Calculated properties

* the aqueous cleavage of the Si-O bond of SiF3-OSi(OH)F2 (a cluster model of SiO2) by HF2⁻, 3 further explicit waters, etchant at 1 mol/L, associative path: LC-ωPBE-D3(BJ)/SMD//B3LYP-D4 (remark: this method missed its lab check) Gibbs energy of the first intermediate relative to the separated reactants (adduct, 25 °C) -42.7 kJ/mol
* cleavage of the Si–O bond by H$_3$PO$_4$ in water for the Si(OSiH$_3$)(OH)F-OSiH$_3$ cluster model of SiO$_2$, associative attack at 1 molar etchant, with 3 more water molecules included explicitly: ωB97M-V/SMD//B3LYP-D4 (remark: this method missed its lab check; a structure keeps a stray imaginary mode) Gibbs energy of the first intermediate relative to the separated reactants (adduct, 25 °C) 32.1 kJ/mol
* the aqueous cleavage of the Si-H bond of Si(SiH3)2(OH)-H (a cluster model of silicon) by OH⁻, 3 further explicit waters, etchant at 1 mol/L, associative path: ωB97M-V/SMD//B3LYP-D4 (remark: this method missed its lab check) Gibbs energy of the first intermediate relative to the separated reactants (adduct, 25 °C) 11.8 kJ/mol, Gibbs energy of the second intermediate relative to the separated reactants (with the bond broken and a new group on the center, 25 °C) 27.9 kJ/mol
* F⁻-induced Si–N bond scission in SiF$_3$-N(SiH$_3$)$_2$ (a cluster representing silicon nitride) in water, associative attack at 1 molar etchant, with 2 more water molecules included explicitly: DLPNO-CCSD(T)/CBS//B3LYP-D4 plus ωB97M-V/SMD solvation (remark: this method missed its lab check) Gibbs energy of the first intermediate relative to the separated reactants (adduct, 25 °C) -45.6 kJ/mol, Gibbs energy of the second transition state relative to the separated reactants (Si-O forms, 25 °C) -17.2 kJ/mol, Gibbs energy of the second intermediate relative to the separated reactants (adduct, 25 °C) -19.1 kJ/mol, Gibbs energy of the third transition state relative to the separated reactants (2 H transfers, 25 °C) 26.6 kJ/mol, Gibbs energy of the third intermediate relative to the separated reactants (adduct, 25 °C) -39.4 kJ/mol, Gibbs energy of the fourth transition state relative to the separated reactants (Si-N breaks, 25 °C) -38.2 kJ/mol